First-principles data

Calculations on (benzene)(1,3-cyclohexadiene)ruthenium adsorbed on a full inhibitor layer of (dimethylamino)trimethylsilane (bound by SiMe3(NMe2) → SiC5H14N* + ½ H2; 1.9 per nm²), less one molecule per cell, on bare Ru(0001) (1.57 nm² cell) with transition-state theory on rev-vdW-DF2//r2SCAN+rVV10 (remark: not checked against measurements; with estimated vibrations) yield an Arrhenius activation energy Ea,des for desorption of the intact molecule, T = 250 °C of 1.73 eV, a log10 k_des (k_des in s⁻¹) for desorption of the intact molecule at 150 °C of -2.5, a log10 k_des (k_des in s⁻¹) for desorption of the intact molecule at 250 °C of 1.5 and a log10 k_des (k_des in s⁻¹) for desorption of the intact molecule at 350 °C of 4.1. Calculations on HCOOH adsorbed on model SiOCH: methylated a-SiO₂, 2.8 Si-CH₃ nm⁻², 1.4 OH nm⁻² (lateral cell area: 1.45 nm²) with transition-state theory on ωB97M-V//r2SCAN+rVV10 (remark: not checked against measurements; one patch of a glass that a learned potential made; the slab may have a lower form) yield an Arrhenius activation energy Ea,des for desorption of the intact molecule, T = 250 °C of 0.66 eV, a log10 k_des (k_des in s⁻¹) for desorption of the intact molecule at 150 °C of 8.7, a log10 k_des (k_des in s⁻¹) for desorption of the intact molecule at 250 °C of 10.2, a log10 k_des (k_des in s⁻¹) for desorption of the intact molecule at 350 °C of 11.2 and a log10 k_des (k_des in s⁻¹) for desorption of the intact molecule at 450 °C of 11.9. With transition-state theory on r2SCAN+rVV10, we obtain for isopropanol adsorbed on amorphous Al₂O₃ with 7.2×10¹⁴ OH/cm² (lateral cell area: 1.11 nm²) (remark: not checked against measurements; one patch of a glass that a learned potential made; the slab has a lower form) an Arrhenius activation energy Ea,des for desorption of the intact molecule, T = 250 °C of 1.11 eV, a log10 of the pre-exponential factor for molecular desorption in s⁻¹ at 250 °C of 17.2, a log10 k_des (k_des in s⁻¹) for desorption of the intact molecule at 150 °C of 3.9, a log10 k_des (k_des in s⁻¹) for desorption of the intact molecule at 250 °C of 6.5, a log10 k_des (k_des in s⁻¹) for desorption of the intact molecule at 350 °C of 8.2 and a log10 k_des (k_des in s⁻¹) for desorption of the intact molecule at 450 °C of 9.4. With transition-state theory on rev-vdW-DF2//r2SCAN+rVV10, we obtain for (cyclopentadienyl)tris(dimethylamido)hafnium adsorbed on a full inhibitor layer of thiophene (bound by thiophene → C4H4S*; 2.7 per nm²) on clean W(110) surface (lateral cell area: 1.48 nm²) (remark: not checked against measurements; with estimated vibrations) an Arrhenius activation energy Ea,des for desorption of the intact molecule, T = 250 °C of 0.75 eV, a log10 k_des (k_des in s⁻¹) for desorption of the intact molecule at 150 °C of 10.1, a log10 k_des (k_des in s⁻¹) for desorption of the intact molecule at 250 °C of 11.8 and a log10 k_des (k_des in s⁻¹) for desorption of the intact molecule at 350 °C of 13.0. With transition-state theory on r2SCAN+rVV10, we obtain for tris(dimethylamino)(methyl)silane adsorbed on amorphous Si3N4 with 4.3 NH2 and 4.3 NH per nm² (1.16 nm² cell) (remark: not checked against measurements; one patch of a glass that a learned potential made; the slab has a lower form) an Arrhenius activation energy Ea,des for desorption of the intact molecule, T = 250 °C of 0.69 eV, a log10 of the pre-exponential factor for molecular desorption in s⁻¹ at 250 °C of 18.4, a log10 k_des (k_des in s⁻¹) for desorption of the intact molecule at 150 °C of 10.1, a log10 k_des (k_des in s⁻¹) for desorption of the intact molecule at 250 °C of 11.7 and a log10 k_des (k_des in s⁻¹) for desorption of the intact molecule at 350 °C of 12.8. With transition-state theory on HSE06-D3(BJ)//r2SCAN+rVV10, we obtain for methoxo(methyl)bis(methylcyclopentadienyl)hafnium adsorbed on a full inhibitor layer of butanethiol (bound by BuSH + OH* → C4H9S* + H2O; 3.3 per nm²) on amorphous HfO2 with 6.7 OH per nm² (1.19 nm² cell) (remark: not checked against measurements; one patch of a glass that a learned potential made; with estimated vibrations) an Arrhenius activation energy Ea,des for desorption of the intact molecule, T = 250 °C of 0.97 eV, a log10 k_des (k_des in s⁻¹) for desorption of the intact molecule at 150 °C of 7.1, a log10 k_des (k_des in s⁻¹) for desorption of the intact molecule at 250 °C of 9.4 and a log10 k_des (k_des in s⁻¹) for desorption of the intact molecule at 350 °C of 10.9.